Calculated properties

PBEsol run on Li12Sb3As (Pm-3m) finished: density = 3.326 g/cc, average nearest-neighbor distance = 2.729 angstrom, cell length a = 6.394 angstrom, average distance d_avg from Sb to the 8 nearest atoms = 2.796 angstrom, average distance d_avg from As to the 8 nearest atoms = 2.689 angstrom
r²SCAN run on Mg3BeH4F4 (C2) finished: density = 1.225 g/cc, average nearest-neighbor distance = 1.681 angstrom, cell length a = 7.562 angstrom, unit-cell edge length b = 7.645 angstrom, lattice parameter c = 7.601 angstrom, β angle of the conventional unit cell = 92.26 degrees
r²SCAN run on Ir2AgAuSn8 (I4/mmm) finished: density = 9.757 g/cc, average nearest-neighbor distance = 2.798 angstrom, cell length a = 6.499 angstrom, lattice parameter c = 13.21 angstrom, average distance d_avg from Au to the 8 nearest atoms = 2.877 angstrom, average distance d_avg from Ag to the 8 nearest atoms = 2.880 angstrom
HSE06 run on AgAcPH (P4/nmm) finished: density = 8.047 g/cc, average nearest-neighbor distance = 2.644 angstrom, cell length a = 4.199 angstrom, lattice parameter c = 8.587 angstrom, average of the 4 shortest interatomic distances from the Ag site = 2.709 angstrom
r²SCAN run on KMgZnBO3Br2 (R3) finished: density = 2.812 g/cc, average nearest-neighbor distance = 1.956 angstrom, cell length a = 4.966 angstrom, lattice parameter c = 28.81 angstrom, average distance d_avg from Zn to the 3 nearest atoms = 1.954 angstrom, average distance d_avg from Mg to the 3 nearest atoms = 1.942 angstrom
r2SCAN+rVV10 run on Ti2S3Se (Pm) finished: density = 3.745 g/cc, average nearest-neighbor distance = 2.435 angstrom, cell length a = 5.860 angstrom, unit-cell edge length b = 3.439 angstrom, lattice parameter c = 5.961 angstrom, β angle of the conventional unit cell = 90.11 degrees
PBEsol run on BiAlO3 (R-3c) finished: density = 8.796 g/cc, average nearest-neighbor distance = 2.003 angstrom, cell length a = 5.361 angstrom, lattice parameter c = 12.93 angstrom, average of the 12 shortest interatomic distances from the Bi site = 2.675 angstrom [experiment: BiAlO3 (perovskite, R3c): density 8.201 g/cm³ (from unit-cell volume)]
r²SCAN run on BaAgGa (P4/nmm) finished: density = 6.045 g/cc, average nearest-neighbor distance = 2.962 angstrom, cell length a = 4.659 angstrom, lattice parameter c = 7.972 angstrom, average of the 4 shortest interatomic distances from the Ga site = 2.716 angstrom
r²SCAN run on CsLiSe (P-6m2) finished: density = 3.911 g/cc, average nearest-neighbor distance = 2.957 angstrom, cell length a = 4.449 angstrom, lattice parameter c = 5.421 angstrom, average of the 3 shortest interatomic distances from the Se site = 2.568 angstrom
r²SCAN run on half-Heusler CuMgSb finished: density = 5.882 g/cc, average nearest-neighbor distance = 2.679 angstrom, cell length a = 6.186 angstrom, average of the 4 shortest interatomic distances from the Mg site = 2.679 angstrom [experiment: a = 6.152 Å (cubic fluorite-like)]
r²SCAN run on PdGaSn (F-43m) finished: density = 8.186 g/cc, average nearest-neighbor distance = 2.688 angstrom, cell length a = 6.208 angstrom, average of the 4 shortest interatomic distances from the Ga site = 2.688 angstrom
r²SCAN run on FeAu5 (Cmmm) finished: density = 17.05 g/cc, average nearest-neighbor distance = 2.824 angstrom, cell length a = 4.114 angstrom, unit-cell edge length b = 12.44 angstrom, lattice parameter c = 3.959 angstrom, average of the 12 shortest interatomic distances from the Fe site = 2.853 angstrom
r²SCAN run on PbGe3 (C2/m) finished: density = 6.497 g/cc, average nearest-neighbor distance = 2.532 angstrom, cell length a = 14.12 angstrom, unit-cell edge length b = 4.237 angstrom, lattice parameter c = 7.366 angstrom, β angle of the conventional unit cell = 99.47 degrees
r²SCAN run on CaCuSn (P4/nmm) finished: density = 5.302 g/cc, average nearest-neighbor distance = 2.808 angstrom, cell length a = 4.489 angstrom, lattice parameter c = 6.911 angstrom, average of the 4 shortest interatomic distances from the Cu site = 2.662 angstrom
r²SCAN run on ScNbSe4 (P2/c) finished: density = 5.176 g/cc, average nearest-neighbor distance = 2.589 angstrom, cell length a = 5.914 angstrom, unit-cell edge length b = 7.568 angstrom, lattice parameter c = 6.507 angstrom, β angle of the conventional unit cell = 91.31 degrees
r²SCAN run on MgCdZn (Imma) finished: density = 5.868 g/cc, average nearest-neighbor distance = 2.826 angstrom, cell length a = 5.303 angstrom, unit-cell edge length b = 5.673 angstrom, lattice parameter c = 7.605 angstrom, average of the 12 shortest interatomic distances from the Cd site = 2.963 angstrom